First-principles data

Q: What does MS2 give for BaMgYTaO6 (No. 216) (on the lattice of BaMgLaTaO6)?
A: The calculated smallest direct gap is 3.283 eV.

Task: estimate the BEEF-vdW result for HgZnSSe (No. 186) (remark: doubtful: the gap is so narrow that the bands may be inverted).
Answer: mean electron mass 0.03 m_e

Task: estimate the HSE06+D3(BJ) result for C6HF5O (No. 9) (-3% uniaxial strain along [100], other dimensions held).
Answer: mean electron mass 0.63 m_e

Q: What does OFR2 give for V4CoNi4 (I4/mmm)?
A: The density of states within about 0.2 eV of the Fermi level is 1.354 states/eV per atom.

Task: estimate the MACE-MPA-0 (machine-learned potential) result for WVO4 (No. 109) (remark: doubtful: it relaxed to a cell whose proportions differ from the given one's by over 8%).
Answer: shear modulus (Hill average) 73.82 GPa, Young's modulus (Hill average) 194.2 GPa, elastic constant C11 328.4 GPa, elastic constant C12 51.22 GPa, elastic constant C13 132.0 GPa and elastic constant C33 294.6 GPa

Q: What does DFT (r2SCAN) give for TiMoCo6 (No. 187) (at 4 GPa)?
A: The lattice constant a is 5.013 Å, the lattice constant c is 4.036 Å, the density is 9.402 g/cm³, the mean distance to the nearest neighbour is 2.431 Å, the shortest distance from Ti to its first shell of neighbours is 2.507 Å and the longest distance from Ti to its first shell of neighbours is 2.523 Å.

Q: What does optB88-vdW give for Sn2Se3Te (R3m) (remark: doubtful: it includes the strain energy of another functional's geometry)?
A: The energy of formation is -0.1 eV/atom.

Task: estimate the DFT (PBEsol) result for RuCoNi2Al6 (No. 156).
Answer: volume 14 Å³/atom